| Crystal | Space group | Case | Theory | Result |
|---|---|---|---|---|
| CoCrO4 | Cmcm | (112) surface, ending in O over O | r²SCAN+U | γ_surf 0.54 J m-2 |
| alpha-KHF2 | I4/mcm | interstitial K | r²SCAN with HSE06 band edges | (+1/0) charge transition level above the VBM 9.18 eV; (+1/0) charge transition level below the CBM 0.22 eV |